formula, space group, case, method, theoretical maximum bandgap in the neighbourhood of the Fermi energy [eV], theoretical E_LUMO − E_HOMO [eV]
Ba2SiTe4, "P2_1/m, #11", "Sr-for-Ba substitution (SrBa) (site 2 of 2), 1 out of 8", hybrid DFT (HSE06), 1.812, 1.812